Computed values

monoclinic HfO2, N–Si defect pair (NO–SiHf), charge 0, spin 1/2, on the O site with 4 Hf at a mean 2.20 Å, about C1 symmetry, nucleus: Hf with 6 O at 2.01 to 2.30 Å and 1 N at 2.38 Å, 2.38 Å from the atom with the most spin by HSE (remark: this charge is never the stable one; the isotropic part lacks core polarization) -> principal ¹⁷⁷Hf hyperfine value (smallest in size) -1.86 MHz, principal ¹⁷⁷Hf hyperfine value (middle in size) -4.59 MHz, principal ¹⁷⁷Hf hyperfine value (largest in size) -5.26 MHz